Simulation summary

| compound | space group | functional | hyperbolic bandwidth [eV] | mean interband ε″ (800–2500 nm) |
|---|---|---|---|---|
| Ca2IrPtAl4 | Amm2 | DFT (r2SCAN) | 0.00 | 28 |
| ScTiGa | P4/nmm | DFT (r2SCAN) | 0.00 | 32 |
| Sc3Pt2Ga3 | P-62m | DFT (r2SCAN) | 0.00 | 45 |
| BaNi5Ge3 | Cmcm | DFT (r2SCAN) | 0.00 | 41 |
| Pd8Pt2Te | C2/m | DFT (r2SCAN) | 0.00 | 67 |
| Y8P3NS4 | R-3m | DFT (r2SCAN) | 0.00 | 7.9 |
| Y3Zr3Rh9Si2 | P-62m | DFT (r2SCAN) | 0.00 | 36 |
| HfAgZn14 | Amm2 | DFT (r2SCAN) | 0.00 | 73 |
| ScNi4Ga2Al | R-3m | DFT (r2SCAN) | 0.00 | 17 |
| TaNb12Al3 | Pmmm | DFT (r2SCAN) | 0.00 | 64 |
| Ti2Pd9In | P4/mmm | DFT (r2SCAN) | 0.00 | 35 |
| YZnIn | P63mc | DFT (r2SCAN) | 0.06 | 22 |
| Sr2Ag4AlSn3 | P-4m2 | DFT (r2SCAN) | 0.00 | 27 |
| La3Bi2Te | Immm | r2SCAN+rVV10 | 0.00 | 0.98 |
| Li4RhPdCd2 | P-4m2 | DFT (r2SCAN) | 0.00 | 41 |
| Ba2Pt3Sn4Ge | P-4m2 | DFT (r2SCAN) | 0.00 | 42 |